First-principles data

When the PtPd2Ge4 (11-20) surface (R-3m, rhombohedral) (5.9 Å thick) is calculated with HSE06 (remark: doubtful: it includes the strain energy of another functional's geometry), the surface energy is 0.94 J/m². When the (110) surface of Fr5Br2I3 (C2/m) (15.2 Å film) is calculated with PBEsol, the surface energy is 0.18 J/m². When the (001) surface of TiPd4 (I4/m) (7.7 Å film) is calculated with r²SCAN, the surface energy is 1.78 J/m². We ran PBEsol on the CaRu2As2 (100) surface (I4/mmm, tetragonal) (4.2 Å thick) and found that its surface energy is 1.57 J/m². We ran Stillinger-Weber (force field) on the Cd2HgS3 (100) surface (Cmc2_1, orthorhombic) (12.4 Å thick) and found that its surface energy is 0.92 J/m². We ran PBEsol on the La4PdZn (101) surface (P4/mcc, tetragonal) (7.0 Å thick) and found that its surface energy is 0.88 J/m². When the Ta2Se3 (010) surface (P2_1/m, monoclinic) (6.7 Å thick) is calculated with r²SCAN, the surface energy is 0.82 J/m². When the LaCuIrGe2 (100) surface (I-4m2, tetragonal) (6.3 Å thick) is calculated with LDA (remark: doubtful: it includes the strain energy of another functional's geometry), the surface energy is 1.39 J/m².